Calculated properties

Si(110), with one H on each top Si atom, etch step (*Si)(*SiH)2Si• + IF5(g) → (*Si)(*SiH)2SiF + IF4(g) (the dangling bond taking F from IF5), 1.25 nm² cell by HSE06-D3(BJ)//r²SCAN+rVV10 (remark: its k-points omit Γ, so the gap may be too wide) -> theoretical gap of the thin slab with its surface states (before the step) 1.57 eV, highest occupied level of the slab (before the step, relative to vacuum) -5.28 eV, lowest unoccupied level of the slab (before the step, relative to vacuum) -3.71 eV, theoretical gap of the thin slab with its surface states (at the transition state) 1.13 eV, theoretical gap of the thin slab with its surface states (after the step, with any gaseous product gone) 2.51 eV, highest occupied level of the slab (after the step, with any gaseous product gone, relative to vacuum) -5.70 eV
α-cristobalite SiO2(101) slab with 4.9 single Si–OH groups per square nanometer of surface, reaction Zn-O-H* + SiH(NMe2)3 → Zn-O-SiH(NMe2)2* + HNMe2 (next cycle's ligand exchange; following O-H* + ZnMe2 → O-ZnMe* + CH4 and then O-ZnMe* + H2O → O-Zn(OH)* + CH4; the grafted Zn is bonded to one O and one OH of the surface), 1.63 nm² supercell by HSE06-D3(BJ)//r²SCAN+rVV10 (remark: the reference surface relaxed to a lower form) -> theoretical gap of the thin slab with its surface states (before the step) 6.75 eV, highest occupied level of the slab (before the step, relative to vacuum) -8.25 eV, lowest unoccupied level of the slab (before the step, relative to vacuum) -1.50 eV, theoretical gap of the thin slab with its surface states (at the transition state) 5.25 eV, theoretical gap of the thin slab with its surface states (after the step, with any gaseous product gone) 5.15 eV, highest occupied level of the slab (after the step, with any gaseous product gone, relative to vacuum) -6.15 eV
Ge(100)-(2×1) surface with one OH and one H per dimer (all OH on the same side of the dimer row), etch step (*Ge)2(*GeH)Ge(OH) + H2O(g) + H2O(g) → (*Ge)2Ge(OH)2 + *GeH2 + H2O(g) (H2O breaking the Ge-Ge dimer bond, with a second H2O as the proton's relay), at the Ge (initially O 1.80 Å, Ge 2.44/2.45/2.51 Å) where the 2.51 Å bond breaks, 1.28 nm² cell area by r²SCAN+rVV10 (remark: its k-points omit Γ, so the gap may be too wide) -> theoretical gap of the thin slab with its surface states (before the step) 1.40 eV, theoretical gap of the thin slab with its surface states (after the step, with any gaseous product gone) 1.46 eV
(0001) face of β-Si3N4 bearing 6.0 NH2 and 6.0 NH per 100 Å², reaction N-H* + N-B(NH2)2* → (N)2B(NH2)* + NH3 (condensation; following N-H* + BCl3 → N-BCl2* + HCl and then N-BCl2* + NH3 → N-BCl(NH2)* + HCl and then N-BCl(NH2)* + NH3 → N-B(NH2)2* + HCl; the grafted B is bonded to one NH of the surface), 1.50 nm² supercell by r²SCAN+rVV10 (remark: the saddle covers only part of the step) -> theoretical gap of the thin slab with its surface states (at the transition state) 3.39 eV